Task: estimate the r²SCAN result for W at the Σ19 (331)[1-10] symmetric tilt grain boundary in fcc Cu (substituting on the most open Cu site, one solute atom per 1.11 nm²) (remark: this method missed its lab check).
Answer: impurity segregation energy with respect to the substitutional position in bulk Cu (negative = attractive) -0.12 eV